First-principles data

| Formula | System | Functional | Remark | net growth per cycle (GPC) of Si at 200 °C [atoms/nm²] | net growth per cycle (GPC) of Ti at 200 °C [atoms/nm²] | net growth per cycle (GPC) of Si at 300 °C [atoms/nm²] | net growth per cycle (GPC) of Ti at 300 °C [atoms/nm²] |
|---|---|---|---|---|---|---|---|
| thermal ALD of TiSi$_2$ on Si-terminated C54-TiSi$_2$(111) using a TiCl$_4$/SiCl$_4$/H$_2$ pulse sequence | doses: 10 Pa for 2 s then 100 Pa for 10 s then 100 Pa for 10 s, with 5 s purges | a mean-field microkinetic model on optB88-vdW//rev-vdW-DF2 (worse than guessing on published processes) | this model missed its lab check; saturation is unsure, as dense layers rebuild the surface; no growth of TiSi2; that may be false, as this functional puts deposition too far uphill | 0.00 | 0.00 | -0.020 | -0.011 |